{"formula": "baddeleyite-type hafnium(IV) oxide", "case": "Ti(Hf)-Si(Hf) pair, in the q = 0 charge state", "xc": "r²SCAN", "remark": "such values missed their lab check, which had only other elements", "initial-state Hf 4f binding-energy shift from the perfect crystal (one atom 4.2 Å from the defect's centre) [eV]": 0.30, "initial-state Hf 4f binding-energy shift from the perfect crystal (one atom 5.1 Å from the defect's centre) [eV]": -0.36}